rMS-RPBEl predicts that C9Fe3O9Te2 [P-1] (at 0.5 GPa) (remark: doubtful) has a directional harmonic mean hole mass ⟨1/m$_{h}$*⟩⁻¹ of 3.857 m_e. hybrid DFT (HSE06) gives MnCo2Tl3 [P4/mmm] (remark: doubtful) a V/N of 20.7 Å^3/atom. PET-OMat-S (machine-learned potential) predicts that CaAuSb [P63mc] has an incompressibility of 46 GPa. DFT (r2SCAN) predicts that O$_{6}$Pb$_{2}$TaZr [#225] has an incompressibility of 185 GPa. DFT (LDA) gives C6I6 [P21/c] (-0.75% biaxial strain in the (001) plane) a directional harmonic mean hole mass ⟨1/m$_{h}$*⟩⁻¹ of 2.365 m_e. DFT-PBEsol gives CoMn$_{5}$ [#65] a c-axis lattice parameter of 3.439 Å. hybrid DFT (HSE06) predicts that Ba2PbS3 [P-3m1] has a calculated E$_{g}$ of 2.83 eV. hybrid DFT (HSE06) gives Co$_{2}$MnPt$_{9}$ [#123] a net magnetization of 0.97 Bohr magnetons per atom. LAK predicts that NiAl7 [I4/mmm] (remark: doubtful) has a density of states within about 0.2 eV of the Fermi energy of 0.299 states/eV per atom. DFT-PBEsol predicts that Ta$_{4}$V$_{5}$ [#164] has an incompressibility of 200 GPa. DFT (r2SCAN) predicts that PdPt$_{3}$Sn$_{2}$Y$_{2}$ [#156] (in the unit cell of Y$_{2}$Pt$_{3}$PdGa$_{2}$) has a density of states within about 0.2 eV of the Fermi energy of 0.387 states/eV per atom, a Voigt–Reuss–Hill shear modulus of 65.78 GPa, a modulus of elasticity (Hill average) of 177.1 GPa, a C$_{11}$ of 315.9 GPa, a C$_{12}$ of 192.6 GPa and a C$_{13}$ of 135.5 GPa. hybrid DFT (HSE06) gives IrRhTa$_{6}$ [#200] (remark: without LO-TO splitting) a highest phonon wavenumber at q = 0 (without LO–TO splitting) of 284 cm⁻¹.